DFT results

formula, symmetry, theory, result
SnPbSr2O, P4/mmm, DFT-LDA, shear modulus (Hill average) 31.10 GPa; Young's modulus (Hill average) 79.23 GPa; highest zone-centre vibration of the computed cell 284.1 cm⁻¹; Poisson's ratio (Hill average) 0.274; longitudinal speed of sound in a polycrystal 3.796 km/s; transverse speed of sound in a polycrystal 2.119 km/s
Pd9ZnBi2, P4/mmm, PET-MAD-S 1.6 (machine-learned potential), shear modulus (Hill average) 43.11 GPa; Young's modulus (Hill average) 116.6 GPa; elastic constant C11 177.3 GPa; elastic constant C12 108.5 GPa; elastic constant C13 109.8 GPa; elastic constant C33 173.9 GPa
NiPt3Ti4Ge4, P-4m2, MACE-MPA-0 (machine-learned potential), shear modulus (Hill average) 53.75 GPa; Young's modulus (Hill average) 144.5 GPa; elastic constant C11 228.3 GPa; elastic constant C12 102.3 GPa; elastic constant C13 129.5 GPa; elastic constant C33 209.0 GPa
Zn6Cd4Se3STe6, Cm, PET-MAD-S 1.6+D3(BJ) (machine-learned potential), shear modulus (Hill average) 19.68 GPa; Young's modulus (Hill average) 52.08 GPa; highest zone-centre vibration of the computed cell 274.5 cm⁻¹; energy of mixing from Cd2Zn3S2Te3 and Cd2Zn3Se2Te3 in the R3m structure 5.705 meV/atom; Poisson's ratio (Hill average) 0.324; longitudinal speed of sound in a polycrystal 3.666 km/s
Ga6As4PSb, P1, MACE-MPA-0 (machine-learned potential), shear modulus (Hill average) 22.32 GPa; Young's modulus (Hill average) 58.21 GPa; highest zone-centre vibration of the computed cell 257.1 cm⁻¹; energy of mixing from Ga6P5Sb and Ga6As5Sb in the Cm structure 10.95 meV/atom; Poisson's ratio (Hill average) 0.304; Vickers hardness (empirical estimate) 3.371 GPa
SnK2RbSb3, Cm, DFT (PBEsol), shear modulus (Hill average) 9.98 GPa; Young's modulus (Hill average) 25.40 GPa; Poisson's ratio (Hill average) 0.273; longitudinal speed of sound in a polycrystal 2.818 km/s; transverse speed of sound in a polycrystal 1.575 km/s; elastic Debye temperature 155.0 K
Sb2SSe2, Cm, r²SCAN+D3(BJ), shear modulus (Hill average) 21.74 GPa; Young's modulus (Hill average) 54.20 GPa; Poisson's ratio (Hill average) 0.247
BiAg2SbF8, I4/mmm, r2SCAN meta-GGA, shear modulus (Hill average) 26.86 GPa; Young's modulus (Hill average) 72.85 GPa; Poisson's ratio (Hill average) 0.356; longitudinal speed of sound in a polycrystal 4.297 km/s; transverse speed of sound in a polycrystal 2.030 km/s; elastic Debye temperature 276.8 K
Ta5Hf2C7, R-3m, MACE-MPA-0 (machine-learned potential), shear modulus (Hill average) 225.8 GPa; Young's modulus (Hill average) 559.5 GPa; elastic constant C11 643.2 GPa; elastic constant C12 198.6 GPa; elastic constant C13 223.1 GPa; elastic constant C33 636.3 GPa
CdPbI4, C2/m, PET-OMat-S+D3(BJ) (machine-learned potential), shear modulus (Hill average) 7.40 GPa; Young's modulus (Hill average) 18.99 GPa; Poisson's ratio (Hill average) 0.283
VZnAgO4, I-4, PET-OMat-S (machine-learned potential), shear modulus (Hill average) 15.74 GPa; Young's modulus (Hill average) 43.15 GPa; elastic constant C11 71.79 GPa; elastic constant C12 41.13 GPa; elastic constant C13 50.93 GPa; elastic constant C33 73.13 GPa
AuPd4Ca5, P4/mmm, PET-OMAD-S (machine-learned potential), shear modulus (Hill average) 22.12 GPa; Young's modulus (Hill average) 58.95 GPa; elastic constant C11 78.10 GPa; elastic constant C12 50.08 GPa; elastic constant C13 47.94 GPa; elastic constant C33 80.24 GPa
CrAgSrSe3, P2_1/m, DFT (PBEsol), shear modulus (Hill average) 27.41 GPa; Young's modulus (Hill average) 70.80 GPa; largest spin moment on one atom 2.910 μB; Poisson's ratio (Hill average) 0.291
Pd2Ba2Se3S, Pm, PET-OMat-S+D3(BJ) (machine-learned potential), shear modulus (Hill average) 18.06 GPa; Young's modulus (Hill average) 47.15 GPa; highest zone-centre vibration of the computed cell 296.0 cm⁻¹; energy of mixing from BaPdS2 and BaPdSe2 in the Cmcm structure 5.113 meV/atom; Poisson's ratio (Hill average) 0.305; longitudinal speed of sound in a polycrystal 3.336 km/s
RuPb8, P-62m, MACE-MPA-0 (machine-learned potential), shear modulus (Hill average) 8.62 GPa; Young's modulus (Hill average) 24.14 GPa; elastic constant C11 50.67 GPa; elastic constant C12 35.93 GPa; elastic constant C13 34.76 GPa; elastic constant C33 48.32 GPa
Ni6Pt4CoFe, Immm, PET-OMat-S (machine-learned potential), shear modulus (Hill average) 88.66 GPa; Young's modulus (Hill average) 227.6 GPa; highest zone-centre vibration of the computed cell 247.1 cm⁻¹; energy of mixing from FePt5Ni6 and FeCo5Ni6 in the Immm structure -14.89 meV/atom; Poisson's ratio (Hill average) 0.283; longitudinal speed of sound in a polycrystal 4.635 km/s